DFT results

At the RPBE level, W at the (11-23)[1-100] symmetric tilt grain boundary in hcp Ru (one solute atom per 0.83 nm²) (remark: the same calculation in r2SCAN missed its lab check) shows a segregation energy from a substitutional site in bulk Ru (negative if bound) (most stable site) of -0.27 eV.